Computed values

chalcopyrite ZnSnP2 (I-42d) by HSE => computed smallest direct gap 1.678 eV; vs experiment: band gap = 1.45 eV (chalcopyrite)